Crystal & System & Functional & Remark & Result \\
\hline
amorphous In-Ga-Zn oxide (In:Ga:Zn = 4:1:1) & In atom (neighbours O at 2.06, 2.08, 2.09, 2.23 and 2.24 Å; nearest metal Zn at 3.21 Å; 2.33 Å from the defect) at an O vacancy (charge +2; the missing O was bonded to 2 In, 1 Ga and 1 Zn; nearest metals Ga at 2.3 Å, In at 2.3 Å, In at 2.5 Å, Zn at 2.7 Å and In at 3.6 Å) & DFT (r2SCAN) & such values missed their lab check, which had only other elements; a learned potential made the glass; includes a lasting rearrangement of the glass & ¹¹⁵In C_Q 290 MHz; quadrupolar asymmetry parameter ηQ 0.45 \\
amorphous In-Ga mixed oxide with a molar In-to-Ga ratio of 1:1 & In atom (bonded to 6 O; 2.71 Å from the defect) at interstitial H (charge -1; as a hydroxyl; nearest metals In at 2.6 Å, In at 2.7 Å, Ga at 2.8 Å, In at 2.8 Å and In at 3.0 Å) & HSE06 on r²SCAN geometries & such values missed their lab check, which had only other elements; a learned potential made the glass; the structure isn't a minimum in HSE06; metals trap two of the electrons, and in HSE06 such forms are almost never as stable as charge +1; includes a lasting rearrangement of the glass; the sign means little, as η is near 1 & ¹¹⁵In C_Q 238 MHz \\
amorphous InGaZnO4 of low density (5.53 g/cm³) & In atom (with a share of the trapped electrons; neighbours O at 2.11, 2.12 and 2.13 Å; nearest metal In at 2.68 Å; 2.64 Å from the defect) at an O vacancy holding one H (charge -1; as H on metal; the missing O was bonded to 1 In, 1 Ga and 1 Zn; nearest metals Ga at 1.8 Å, Zn at 1.9 Å, In at 2.6 Å, Ga at 2.8 Å and Ga at 3.4 Å) & HSE06 on r²SCAN geometries & such values missed their lab check, which had only other elements; a learned potential made the glass; metals trap two of the electrons, and in HSE06 such forms are almost never as stable as charge +1 & ¹¹⁵In C_Q 332 MHz; quadrupolar asymmetry parameter ηQ 0.83 \\
amorphous In-Ga-Zn oxide (In:Ga:Zn = 1:1:4) & In atom (bonded to 5 O at 2.00 to 2.29 Å), defect-free, quenched sample 3 & LAK on r²SCAN geometries & such values missed their lab check, which had only other elements; a learned potential made the glass & ¹¹⁵In C_Q -201 MHz \\